DFT results

With DFT (r2SCAN), we obtain for Ti₂V₂Ru (I4/mmm, no. 139) an average Bader volume per Ti atom of 10.6 Å³, an average Bader volume per V atom of 15.8 Å³ and an average Bader volume per Ru atom of 21.3 Å³.
With DFT (r2SCAN), we obtain for K2NaInF6 (Fm-3m) an average Bader volume per K atom of 20.2 Å³, an average Bader volume per Na atom of 7.3 Å³, an average Bader volume per In atom of 10.8 Å³ and an average Bader volume per F atom of 16.2 Å³.
Calculations on KBiVCl6 (P-31c) with r2SCAN+U+rVV10 yield an average Bader volume per K atom of 21.5 Å³, an average Bader volume per Bi atom of 20.4 Å³, an average Bader volume per V atom of 11.5 Å³ and an average Bader volume per Cl atom of 33.7 Å³.
With r2SCAN+U, we obtain for Ba₃LaTi₄O₁₂ (P4/mmm, no. 123) an average Bader volume per Ba atom of 20.3 Å³, an average Bader volume per La atom of 18.0 Å³, an average Bader volume per Ti atom of 7.0 Å³ and an average Bader volume per O atom of 12.2 Å³.
With DFT (r2SCAN), we obtain for HoPt (Pnma) an average Bader volume per Ho atom of 15.8 Å³ and an average Bader volume per Pt atom of 27.1 Å³.
With DFT (r2SCAN), we obtain for Ba3Zn9Ga2 (Immm) an average Bader volume per Ba atom of 28.8 Å³, an average Bader volume per Zn atom of 22.5 Å³ and an average Bader volume per Ga atom of 20.7 Å³.
With DFT (r2SCAN), we obtain for CaAg₃Sb₂ (Immm, no. 71) an average Bader volume per Ca atom of 14.5 Å³, an average Bader volume per Ag atom of 22.3 Å³ and an average Bader volume per Sb atom of 30.0 Å³.
With DFT (r2SCAN), we obtain for Ti6O2N (Pnnm) an average Bader volume per Ti atom of 13.0 Å³, an average Bader volume per O atom of 9.8 Å³ and an average Bader volume per N atom of 11.3 Å³.
With DFT (r2SCAN), we obtain for Ca₂PdCu₄As₃ (P4̄m2, no. 115) an average Bader volume per Ca atom of 13.5 Å³, an average Bader volume per Pd atom of 19.8 Å³, an average Bader volume per Cu atom of 14.2 Å³ and an average Bader volume per As atom of 22.8 Å³.
With DFT (r2SCAN), we obtain for Ta₃Ru (Cmcm, no. 63) an average Bader volume per Ta atom of 15.8 Å³ and an average Bader volume per Ru atom of 19.5 Å³.
Calculations on LaAu₃Ga₄ (P4/mmm, no. 123) with DFT (r2SCAN) yield an average Bader volume per La atom of 22.6 Å³, an average Bader volume per Au atom of 25.2 Å³ and an average Bader volume per Ga atom of 15.9 Å³.
With r2SCAN+U, we obtain for Eu₃MnO₆ (R3̄, no. 148) an average Bader volume per Eu atom of 16.4 Å³, an average Bader volume per Mn atom of 7.0 Å³ and an average Bader volume per O atom of 14.3 Å³.
Calculations on Yb₃SiO (Pnma, no. 62) with DFT (r2SCAN) yield an average Bader volume per Yb atom of 17.1 Å³, an average Bader volume per Si atom of 36.5 Å³ and an average Bader volume per O atom of 12.5 Å³.
Calculations on LaPt3Ge (I4mm) with DFT (r2SCAN) yield an average Bader volume per La atom of 19.9 Å³, an average Bader volume per Pt atom of 20.8 Å³ and an average Bader volume per Ge atom of 13.7 Å³.
Calculations on NASICON CuTi₂(PO₄)₃ with DFT (r2SCAN) yield an average Bader volume per Cu atom of 13.5 Å³, an average Bader volume per Ti atom of 6.8 Å³, an average Bader volume per P atom of 2.8 Å³ and an average Bader volume per O atom of 15.2 Å³.
With r2SCAN+U+rVV10, we obtain for CuRhF₅ (C2/c, no. 15) an average Bader volume per Cu atom of 10.3 Å³, an average Bader volume per Rh atom of 12.1 Å³ and an average Bader volume per F atom of 12.8 Å³.
With DFT (r2SCAN), we obtain for SmRhSi3 (I4mm) an average Bader volume per Sm atom of 17.7 Å³, an average Bader volume per Rh atom of 21.2 Å³ and an average Bader volume per Si atom of 15.7 Å³.
With DFT (r2SCAN), we obtain for RbAu₂In₂ (C2/m, no. 12) an average Bader volume per Rb atom of 26.2 Å³, an average Bader volume per Au atom of 28.9 Å³ and an average Bader volume per In atom of 27.3 Å³.
Calculations on CsCeCdSe₃ (Cmcm, no. 63) with r2SCAN+rVV10 yield an average Bader volume per Cs atom of 38.8 Å³, an average Bader volume per Ce atom of 21.2 Å³, an average Bader volume per Cd atom of 20.6 Å³ and an average Bader volume per Se atom of 38.9 Å³.
With DFT (r2SCAN), we obtain for ZrAl₂Si (Cmcm, no. 63) an average Bader volume per Zr atom of 15.7 Å³, an average Bader volume per Al atom of 12.1 Å³ and an average Bader volume per Si atom of 26.6 Å³.
Calculations on CaCu (P21/m) with DFT (r2SCAN) yield an average Bader volume per Ca atom of 16.3 Å³ and an average Bader volume per Cu atom of 30.8 Å³.
With r2SCAN+rVV10, we obtain for C₁₂H₁₆Cl₂N₂O (P1̄, no. 2) an average Bader volume per C atom of 10.2 Å³, an average Bader volume per H atom of 5.1 Å³, an average Bader volume per O atom of 21.1 Å³, an average Bader volume per N atom of 12.5 Å³ and an average Bader volume per Cl atom of 34.0 Å³.
Calculations on Y₂CoPt (Amm2, no. 38) with DFT (r2SCAN) yield an average Bader volume per Y atom of 16.5 Å³, an average Bader volume per Co atom of 24.0 Å³ and an average Bader volume per Pt atom of 30.6 Å³.
Calculations on Ca2OsH6 (Fm-3m) with DFT (r2SCAN) yield an average Bader volume per Ca atom of 13.0 Å³, an average Bader volume per Os atom of 19.0 Å³ and an average Bader volume per H atom of 8.1 Å³.